compound, symmetry, case, method, result, experimental value
As₃Cs₂Mo₃, No. 187, spin-restricted, r²SCAN+rVV10, V/N 27.8 A^3/atom, -
Cs₃GdO₃, No. 12, -, r²SCAN, calculated lowest direct bandgap 2.60 eV, -
Ac2Ni2Hg, Cmmm, -, r²SCAN+rVV10, magnetization M 0.00 μB per atom, -
La2PdAu, Pmma, -, r²SCAN, V/N 26.7 A^3/atom, -
BaCaPt₃Sr(010) surface, No. 63, -, r²SCAN+rVV10, vacuum work function 1.93 eV, -
BrClNb₂O₄(010) surface, No. 31, -, band alignment in G0W0 (on r²SCAN's bands), ionisation energy of the most stable surface (G₀W₀) 9.03 eV; depth of the G0W0 quasiparticle conduction band edge below the vacuum level 5.53 eV, -
As₂Cs₃O₆Y, No. 164, -, r²SCAN, stabilisation energy of the self-trapped hole relative to the delocalised hole 0.65 eV; hole polaron level depth (ε_pol − E_VBM) 1.85 eV, -
2H-CuGaO₂, No. 194, -, r²SCAN+rVV10, magnetization M 0.00 μB per atom, -
CaAuAs, P63/mmc, -, r²SCAN+rVV10, magnetization M 0.00 μB per atom, -
Pb2MgWO6, Fm-3m, -, HSE06 with spin-orbit coupling, HSE06 direct–fundamental gap difference including SOC 0.00 eV; decrease in the HSE06 bandgap on including SOC 0.10 eV, -
PbZn4Sn3O12, R3c, -, HSE, calculated electronic band gap 2.49 eV, -
Ba5Pt3Sb, R3m, -, r²SCAN+rVV10, magnetization M 0.00 μB per atom, -
HoRh3C, Pm-3m, (100) surface, RPBE, energy of nitrogen adsorption with the revised Perdew–Burke–Ernzerhof (RPBE) functional -0.41 eV, -
Cs2Th(AsO4)2, I41/amd, -, r²SCAN, magnetization M 0.00 μB per atom, -
C15 Ir₂Zr, -, compare: structure, LDA against the same structure, LDA energy relative to the lower-energy structure reported for its trial 121 meV per atom, -
Si₅Th₃, No. 189, -, r²SCAN+rVV10, ΔHf -0.66 eV/atom, Si5Th3 (P6/mmm): formation enthalpy = -477.6 kJ/mol (298 K)